Computed values

DFT-HSE06 predicts that Co2La2Lu2Sn5 (Cm, No. 8) has a ΔEf of -0.51 eV atom⁻¹.